Simulation summary

CuAl₂ (I4/mcm, No. 140), vacancy-mediated Na diffusion, substitutional on the Al site, paired with V_Al by r²SCAN => magnetic moment of Na (in the lowest state) 0.0 μB, relaxation volume (in the lowest state) -0.2 Å³, shortest Na-Al distance (in the lowest state) 2.88 Å, shortest Na-Cu distance (in the lowest state) 3.21 Å
(Ca, Hf)-codoped w-GaN with Ca on 16.7% and Hf on 16.7% of cation sites, no applied stress, one SQS realization with cell contents Ga₃₂Ca₈Hf₈N₄₈ by r²SCAN (remark: the same calculation in r2SCAN+rVV10 missed its lab check) => optical permittivity perpendicular to c 5.76, optical permittivity along c 5.88
clean Rh(111), C atom (bonded to 3 H and Si; C-Si 1.89 Å) of intact adsorbed SiMe3(NHSiMe3), at a coverage of 1.01/nm² by r2SCAN on r2SCAN+rVV10 geometries (remark: at best metastable, as a reacted form is lower) => Bader charge of C (ground state) -0.74 e, Bader charge of C (with the core hole, counting its charge) -1.43 e, adsorbate's gain of Bader electrons with the core hole (which overstates the charge transfer) 0.41
gas-phase dissociation InMe2(StBu) → InMe2 + StBu by ωB97M-V//ωB97X-D3(BJ) (remark: not checked against measurements) => bond dissociation energy at 0 K 3.22 eV
gas-phase reaction HfCp2Me2 + NH3 → HfCp2Me(NH2) + CH4 by r2SCAN-D4//PBE0-D3(BJ) (remark: not checked against measurements) => reaction enthalpy at 298 K -111.2 kJ/mol
amorphous phase of InGaZnO₄ (270 K/ps quench), In atom (with a share of the trapped electrons; neighbours O at 2.22, 2.24 and 2.36 Å; nearest metal Ga at 3.05 Å; 2.69 Å from the defect) at interstitial H (charge -1; as a hydroxyl; nearest metals Zn at 2.5 Å, In at 2.5 Å, In at 2.7 Å, Zn at 2.7 Å and Zn at 2.8 Å) by HSE06 ΔSCF on r2SCAN geometries (remark: not checked against measurements; a learned potential made the glass; the structure isn't a minimum in HSE06; it may ionize in a larger cell; metals trap two of the electrons, and in HSE06 such forms are almost never as stable as charge +1; includes a lasting rearrangement of the glass; without the cell's charged background, about 0.2 eV higher per unit of positive charge) => core-level In 3d binding-energy shift (relative to its element's mean in the defect-free film) -0.86 eV
epitaxial Ni film lattice-matched in plane to bare Ti-terminated TiN(111) by r2SCAN+rVV10 => biaxial misfit strain (positive if stretched) (against its own fcc (111)) 21.9 %
Si₄O₅N₂ in the amorphous state, one HF molecule, lowest-energy solute site in one amorphous cell, centred 2.57 Å from the nearest atom of the solute-free host, minimum solute–host separation r(H–O) = 1.63 Å by r2SCAN+rVV10 (remark: not checked against measurements; a learned potential made the glass; for the intact gas, which may also react with the glass) => solution energy (from the free gas, negative if bound) -0.59 eV, zero-point correction to the solution energy 0.08 eV
GaN(10-10) with one NH₂ on each surface Ga atom and one H on each surface N atom, surface N atom (bonded to 2 H and Ga, and to Hf of the adsorbate; 0.1 Å above the adsorbate-free surface's top heavy atom) beside the adsorbed product of the step N-H* + HfCl4 → N-HfCl3* + HCl, at a coverage of 1.01/nm² by r2SCAN+rVV10 (remark: the product may have lower forms) => bond length N-H 1.02 Å, bond length N-Ga 1.97 Å, bond length N-Hf (to the adsorbate) 2.29 Å
isolated slab with 6 metal-atom layers built from bulk P21/c HfO₂ in the (001) orientation, 2×1 cell, bare, doped with 2 La for Hf and 1 O vacancy per 53 Å² cell, dopants in the middle layers by r2SCAN on r2SCAN+rVV10 geometries (remark: not checked against measurements; the doped film is only metastable) => solution energy (taking up hexagonal La2O3 and giving off monoclinic HfO2) 1.021 eV per La, magnitude of the change on doping in the vacuum-level step 0.61 eV
TiN(100) (clean surface), SiH2I2 adsorbed, simulation cell cross-section 1.16 nm² by r2SCAN+rVV10 (remark: not checked against measurements) => molecular adsorption energy (negative if bound) -2.58 eV
NH₃ on InP(100)(2×2) terminated by P dimers carrying one H per dimer, molecular adsorbate, areal density 0.72 nm⁻² by r2SCAN+rVV10 => shortest bond from adsorbate N to surface In 2.60 Å, largest change in N-H bond length on adsorption 0.004 Å
gas-phase electron-impact dissociative ionization BClBr₂ + e⁻ → Br⁺ + BClBr + 2e⁻ by ωB97M-V//ωB97X-D3(BJ) (remark: not checked against measurements) => thermochemical threshold energy at 0 K 15.97 eV
atomic O adsorbed on β-Si3N4(0001) with 6.0 F and 6.0 NH per nm², surface coverage 0.67 /nm² by HSE06-D3//r2SCAN+rVV10 (remark: not checked against measurements; a bond of the surface opens) => adsorption energy (negative if bound) -2.28 eV, adsorption energy (against half a free O2 molecule) 0.44 eV
Ir atom dissolved interstitially in amorphous HfSiO₄, charge state 0, averaged over the lowest-energy site in each cell by r²SCAN (remark: a learned potential made the glass) => Bader charge of Ir 0.08 e, net spin moment 1 μB
NbN (P-6m2, No. 187), Ru substituting for Nb, Δμ_i ≤ 0 and vacancy E_f ≥ 0 as the only bounds on the rich limits, no limits from other compounds by RPBE on r2SCAN geometries (remark: not checked against measurements) => solution energy (Nb-rich, Ru from bulk Ru) 3.51 eV, solution energy (N-rich, Ru from bulk Ru) 1.60 eV
bare Cu(111), reaction HfCl4 → HfCl3* + Cl* at a full inhibitor layer of pivalic acid (bound by tBuCOOH → C5H9O2* + ½ H2; 3.4 per nm²), less one molecule per cell,, 1.48 nm² cell by r2SCAN+rVV10 (remark: the inhibitors move aside, over an unknown barrier) => Bader charge of the reacting Cu atom at the transition state -0.25 e, Bader charge of the reacting Hf atom at the transition state 2.35 e, Bader charge of the reacting Cl atom at the transition state -0.56 e
gas-phase dissociation GaH2(NHtBu) → GaH2 + NHtBu by PBE0-D3(BJ)//ωB97X-D3(BJ) (remark: not checked against measurements) => bond dissociation energy at 0 K 3.58 eV
amorphous Al₂O₃ with 7.2 OH/nm², WF6 adsorbed on a full inhibitor layer of aniline (bound by aniline + OH* → C6H6N* + H2O; 4.5 per nm²), less one molecule per cell,, simulation cell cross-section 1.11 nm² by r2SCAN+rVV10 (remark: not checked against measurements; one patch of a glass that a learned potential made; the slab has a lower form) => molecular adsorption energy (negative if bound) -0.91 eV
a free-standing (001) film of 6 cation layers cut from β (C2/m) Ga2O3, indexed on a 12.2 × 3.0 × 5.8 Å cell, 2×1 cell, with 1 × (O replaced by 2 Cl) on each face per 37 Å² cell by r2SCAN+rVV10 (remark: not checked against measurements; the k-mesh can miss a band edge) => ionisation energy (mean of both faces) 6.92 eV, electron affinity (mean of both faces) 4.74 eV, theoretical band gap (counting any surface states) 2.18 eV
surface decomposition of CHNH₂* to CNH₂* + H* on the Si termination of NiSi₂(111) by RPBE//rev-vdW-DF2 => activation barrier from the adsorbed reactant 1.58 eV
first TS on the Sc–N cleavage pathway for attack of HF together with H₃O⁺ on the ScN model cluster Sc(OH)₂(H₂O)-NHSc(OH)₂(H₂O) in water, 3 further explicit waters, etchant at 1 mol/L, its parts already together, a path on which the metal first binds the new group; at this point: Sc-F forms by B3LYP-D4/C-PCM => Sc-N distance (bond to the leaving group) 2.183 Å, magnitude of the imaginary frequency 114 cm-1, Sc-F distance (forming bond) 2.926 Å, angle between the forming bond and the bond to the leaving group 93 degrees
HfO₂/SiO₂/Si(001) structure with nitridation of the SiO₂ layer, O atom (bonded to 2 Si at 1.69 to 1.75 Å and 1 Hf at 2.31 Å; 0.2 Å into the amorphous SiO2 from the SiO2/HfO2 interface nearest the channel's lower face) in a stack by PBEsol ΔSCF on HSE06 geometries (remark: atoms' shifts narrowly missed their lab check; one small model of the interface; a final state kept from drawing electrons into an empty level) => core-level O 1s binding-energy shift (relative to the mean line inside the amorphous SiO2 on the channel's upper face) 0.55 eV, initial-state part of the O 1s shift (relative to the mean line inside the amorphous SiO2 on the channel's upper face) 0.94 eV, final-state (screening) part of the O 1s shift (relative to the mean line inside the amorphous SiO2 on the channel's upper face) -0.39 eV
Si(100)-(2×1) with F-saturated dimers (1 F on each dimer Si), recoil ejection of F from the surface, kick 25° from the outward normal at a random open azimuth to the F atom, which has 1 F-Si bond to the surface and is outermost, 1.18 nm² cell at 0 K by r²SCAN (remark: on a coarse k-mesh that may miss the band edges) => theoretical band gap of the slab (before the kick) 1.44 eV
substitutional N at the O site in a-InGaZnO with In:Ga:Zn = 4:2:3, O site, originally CN = 4 with r(Ga–O) = 1.89, 1.92 Å and r(In–O) = 2.29, 2.30 Å by HSE (remark: a learned potential made the glass; not checked against measurements, and a related check on crystals missed; a single hole may be bound too weakly; one site in one model) => effective correlation energy U -0.38 eV
monoclinic HfO2 (P21/c), Mn on Hf's site, charge -1, spin 2, about C1 symmetry, nucleus: O with 1 Mn at 1.93 Å and 2 Hf at 2.04 to 2.05 Å, 1.93 Å from the atom with the most spin by HSE => isotropic ¹⁷O hyperfine coupling a -0.30 MHz, axial ¹⁷O hyperfine coupling b (A∥ = a + 2b) 2.12 MHz, quadrupole coupling eQVzz/h of ¹⁷O -2.93 MHz, field-gradient asymmetry η 0.54, net spin on the atom (in its Voronoi cell) -0.017 electrons, net s spin on the atom (in its PAW sphere) -0.001 electrons
unsupported 8-cation-layer slab model of the (110) surface of cubic fluorite CeO₂ (Fm-3m), NH₃ coverage of 1 per 42 Å² on each side by r2SCAN+rVV10 (remark: not checked against measurements; sensitive to the arrangement of H; the k-mesh can miss a band edge) => electron affinity (from the bulk band edge, mean of both faces) 2.71 eV
4H-SiC (P63mc), vacancy of Si, in its lowest form at each charge by DD-r2SCAN (remark: not checked against measurements) => lowest principal value of the elastic dipole (positive if it expands the crystal) (charge -2, Fermi level at the valence band top) 0.6 eV, middle principal value of the elastic dipole (positive if it expands the crystal) (charge -2, Fermi level at the valence band top) 0.6 eV, highest principal value of the elastic dipole (positive if it expands the crystal) (charge -2, Fermi level at the valence band top) 14.7 eV
zinc-blende GeSi (F-43m, No. 216), Au substituting for Ge by HSE (remark: spin-orbit coupling matters here, and is left out; less sure for a partly filled d or f shell) => transition level above valence band (+1/0) 0.16 eV, transition level below conduction band (+1/0) 0.93 eV, transition level above valence band (0/-1) 0.48 eV, transition level below conduction band (0/-1) 0.61 eV
Hf₀.₅Zr₀.₅O₂:Ti (Pca2₁, Ti on 6.25% of cation sites), (111)-oriented film, ε = +1% (biaxial), one Hf₁₅Zr₁₅Ti₂O₆₄ special quasirandom structure, monodomain, x1 along the long cell axis, x3 along P referenced to fluorite by r2SCAN+rVV10 (remark: not checked against measurements) => piezoelectric constant e33 -1.98 C/m², piezoelectric constant e31 -3.18 C/m², piezoelectric constant e32 -2.32 C/m², piezoelectric constant e15 -0.56 C/m², piezoelectric constant e24 0.59 C/m²
aqueous [Cu(C6H15NO3)(H2O)]⁺, roughly tetrahedral, singlet, ligand bound by 2 alcohol OH and 1 amine N, protonated at alcohol O and coordinated alcohol O ×2; ligand, in any protonation state: triethanolamine by B3LYP-D4/C-PCM with 12 explicit outer waters => mean bond length from Cu to the ligand's amine N 2.078 Å, mean bond length from Cu to the ligand's alcohol OH 2.358 Å, mean bond length from Cu to water 2.032 Å, number of hydrogen bonds donated to the outer waters 5, number of hydrogen bonds accepted from the outer waters 4
gas-phase cleavage of the parent ion BOCl⁺ into the fragment ion BO⁺ and atomic Cl by ωB97M-V//ωB97X-D3(BJ) (remark: not checked against measurements) => dissociation energy at 0 K 5.91 eV